DFT-r2SCAN predicts that a (311) slab of cubic TiAuIn intermetallic in F4̄3m, #216 (terminated by Au over In and, on the other side, terminated by Ti over In) has a mean surface energy of 1.54 J/m² and a mean tensile surface stress averaged over directions of 0.5 N/m.
DFT-r2SCAN gives a (101̄1) slab of trigonal Ba₃Y₂WO₉ (barium yttrium tungsten oxide) in P3̄m1, #164 (terminated by BaO over Y and, on the other side, terminated by Y over 2 O) a mean surface energy of 1.14 J/m², an empty surface states below conduction bottom of 0.42 eV and a mean tensile surface stress averaged over directions of 0.7 N/m.
DFT-r2SCAN predicts that a (010) slab of orthorhombic Ti₄ZnN₂ (titanium zinc nitride) in Cmcm, #63 (terminated by 2 Ti over Ti and, on the other side, terminated by Ti over Zn) has a mean surface energy of 2.66 J/m² and a mean tensile surface stress averaged over directions of 1.2 N/m.
DFT-r2SCAN gives the (10-11) surface of 4H-BaRuO3 in P63/mmc (ending in 2 O over Ru and, on the other side, ending in Ru over O) a mean surface energy of 1.20 J/m² and a mean tensile surface stress averaged over directions of 0.7 N/m.
DFT-r2SCAN gives a (101) slab of tetragonal Ag₂InGaS₄ (silver indium gallium sulfide) in I4̄, #82 (terminated by S over In and, on the other side, terminated by Ag over S and Ag) a mean surface energy of 0.45 J/m² and a mean tensile surface stress averaged over directions of -0.1 N/m.
DFT-r2SCAN predicts that a (100) slab of orthorhombic Mn₂Fe₃Ga₃ intermetallic in Pmmm, #47 (terminated by Mn₂Fe₂ over FeGa₃ and, on the other side, terminated by FeGa₃ over Mn₂Fe₂) has a mean surface energy of 1.94 J/m² and a mean tensile surface stress averaged over directions of 0.9 N/m.
DFT-r2SCAN gives a (0001) slab of hexagonal Y₈CoIn₃ intermetallic in P6₃mc, #186 (terminated by Y over 3 Y and, on the other side, terminated by 3 Y over Y) a mean surface energy of 1.25 J/m² and a mean tensile surface stress averaged over directions of 1.2 N/m.
DFT-r2SCAN predicts that a (110) slab of orthorhombic SrZrO₃ (strontium zirconium oxide) in Cmcm, #63 (terminated by 2 O over O) has a mean surface energy of 1.30 J/m², a filled surface states above valence top of 0.34 eV and a mean tensile surface stress averaged over directions of 1.3 N/m.
DFT-r2SCAN predicts that a (011̄2) slab of rhombohedral ZnCr₃(SO₄)₆ in R3, #146 (terminated by O over half a layer of O and O and, on the other side, terminated by half a layer of O over O) has a mean surface energy of 0.51 J/m² and a mean tensile surface stress averaged over directions of 0.8 N/m.
DFT-r2SCAN predicts that a (100) slab of Heusler Co₂FeGa (terminated by 2 Co over FeGa and, on the other side, terminated by FeGa over 2 Co) has a mean surface energy of 2.48 J/m² and a mean tensile surface stress averaged over directions of 2.9 N/m.
DFT-r2SCAN predicts that the (11-20) surface of MgRh6As4 in P-6m2 (ending in MgRh2As2 over Rh and, on the other side, ending in Rh over RhAs) has a mean surface energy of 1.48 J/m² and a mean tensile surface stress averaged over directions of 1.4 N/m.
DFT-r2SCAN gives a (0001) slab of hexagonal HfAuGa intermetallic in P6̄m2, #187 (terminated by Au over Ga and, on the other side, terminated by Hf over Au) a mean surface energy of 1.69 J/m² and a mean tensile surface stress averaged over directions of -1.7 N/m.
DFT-r2SCAN predicts that a (0001) slab of hexagonal NdGa₂ intermetallic in P6/mmm, #191 (terminated by Nd over 2 Ga and, on the other side, terminated by 2 Ga over Nd) has a mean surface energy of 1.55 J/m² and a mean tensile surface stress averaged over directions of -0.7 N/m.
DFT-r2SCAN gives a (010) slab of orthorhombic EuNiSi₂ (europium nickel silicide) in Cmcm, #63 (terminated by Ni over 2 Si and, on the other side, terminated by Eu over Si) a mean surface energy of 1.68 J/m² and a mean tensile surface stress averaged over directions of 1.4 N/m.
DFT-r2SCAN gives a (111) slab of cubic Bi₂Pt₂O₇ (bismuth platinum oxide) in Fd3̄m, #227 (terminated by 3 O over O and, on the other side, terminated by 3 O over BiPt₃) a mean surface energy of 1.12 J/m² and a mean tensile surface stress averaged over directions of 3.4 N/m.
DFT-r2SCAN predicts that the (100) surface of EuAl2 in Fd-3m (ending in 2 Al over Eu and, on the other side, ending in Eu over 2 Al) has a mean surface energy of 1.15 J/m² and a mean tensile surface stress averaged over directions of 0.7 N/m.
r2SCAN+rVV10 gives a (001) slab of tetragonal Ba₁₀Bi₄O₃ (barium bismuth oxide) in I4/mmm, #139 (terminated by Ba₂O over BaBi and, on the other side, terminated by BaBi over Ba₂O) a mean surface energy of 0.43 J/m² and a mean tensile surface stress averaged over directions of 1.3 N/m.
DFT-r2SCAN predicts that a (001) slab of orthorhombic Fe₃Co intermetallic in Immm, #71 (terminated by FeCo over 2 Fe and, on the other side, terminated by 2 Fe over FeCo) has a mean surface energy of 2.66 J/m² and a mean tensile surface stress averaged over directions of 1.9 N/m.
DFT-r2SCAN gives a (101̄0) slab of hexagonal YNi₂Al₃ intermetallic in P6/mmm, #191 (terminated by 2 Al over Ni and, on the other side, terminated by Ni over Y) a mean surface energy of 1.75 J/m² and a mean tensile surface stress averaged over directions of 1.1 N/m.
DFT-r2SCAN gives a (001) slab of orthorhombic Y₃Pt₂Si₂ (yttrium platinum silicide) in Cmcm, #63 (terminated by YPt over Y and, on the other side, terminated by Y over Si) a mean surface energy of 1.39 J/m² and a mean tensile surface stress averaged over directions of 1.9 N/m.
DFT-r2SCAN gives a (213̄0) slab of hexagonal Y₆Ni₂₀P₁₃ (yttrium nickel phosphide) in P6̄, #174 (terminated by YNiP over NiP and P and, on the other side, terminated by YNi over Y) a mean surface energy of 1.81 J/m² and a mean tensile surface stress averaged over directions of 0.7 N/m.
r2SCAN+rVV10 predicts that the (100) surface of spinel Y2CdS4 in Fd-3m (ending in half a plane of Cd over Y2S4) has a mean surface energy of 0.76 J/m², a filled surface states above valence top of 0.15 eV and a mean tensile surface stress averaged over directions of 0.6 N/m.
DFT-r2SCAN gives a (001) slab of tetragonal LaRhSi₃ (lanthanum rhodium silicide) in I4mm, #107 (terminated by La over Si and, on the other side, terminated by Rh over 2 Si) a mean surface energy of 1.61 J/m² and a mean tensile surface stress averaged over directions of 1.0 N/m.
DFT-r2SCAN predicts that a (101̄1) slab of hexagonal LaVGe₃ (lanthanum vanadium germanide) in P6₃/mmc, #194 (terminated by half a layer of Ge over V and, on the other side, terminated by half a layer of Ge over Ge) has a mean surface energy of 1.37 J/m² and a mean tensile surface stress averaged over directions of 1.3 N/m.
r2SCAN+rVV10 predicts that a (110) slab of tetragonal Ag₂MgGeTe₄ in I4̄2m, #121 (terminated by Te over 2 Ag and, on the other side, terminated by MgGeTe₂ over Te) has a mean surface energy of 0.48 J/m² and a mean tensile surface stress averaged over directions of 0.8 N/m.
DFT-r2SCAN predicts that a (111) slab of cubic Mg₃Ru₂ intermetallic in P4₁32, #213 (terminated by 3 Ru over Ru and, on the other side, terminated by 3 Mg over 3 Mg and 3 Mg) has a mean surface energy of 1.60 J/m² and a mean tensile surface stress averaged over directions of 1.2 N/m.
DFT-r2SCAN gives a (001) slab of tetragonal Ni₂Pd₅ intermetallic in I4/mmm, #139 (terminated by Pd over Pd, Pd and Ni and, on the other side, terminated by Pd over Pd and Ni) a mean surface energy of 1.73 J/m² and a mean tensile surface stress averaged over directions of 2.3 N/m.
r2SCAN+rVV10 predicts that a (101) slab of tetragonal HoZrSb (holmium zirconium antimonide) in I4/mmm, #139 (terminated by Sb over Zr and, on the other side, terminated by Ho over Zr) has a mean surface energy of 1.61 J/m² and a mean tensile surface stress averaged over directions of 1.6 N/m.
r2SCAN+rVV10 gives a (101) slab of tetragonal CuInTe₂ (copper indium telluride) in I4̄2d, #122 (terminated by Cu over Te and, on the other side, terminated by Te over In) a mean surface energy of 0.53 J/m² and a mean tensile surface stress averaged over directions of 0.2 N/m.
DFT-r2SCAN gives a (101) slab of tetragonal NdPd₂O₄ (neodymium palladium oxide) in I4₁/a, #88 (terminated by O over NdO and, on the other side, terminated by O over O and 3 Pd) a mean surface energy of 1.46 J/m² and a mean tensile surface stress averaged over directions of 0.3 N/m.
r2SCAN+rVV10 gives the (0001) surface of WMo2Se2S4 in P3m1 (ending in S over W, S and S and, on the other side, ending in Se over Mo, Se, S and Mo) a mean surface energy of 0.20 J/m², a cleavage energy of 24.6 meV/Å² and a mean tensile surface stress averaged over directions of 0.0 N/m.
DFT-r2SCAN gives a (110) slab of tetragonal Sr₂ZrTiO₆ (strontium zirconium titanium oxide) in I4/m, #87 (terminated by Sr₂O₂ over O and, on the other side, terminated by O over ZrTiO₂) a mean surface energy of 1.22 J/m², a filled surface states above valence top of 0.93 eV and a mean tensile surface stress averaged over directions of 1.4 N/m.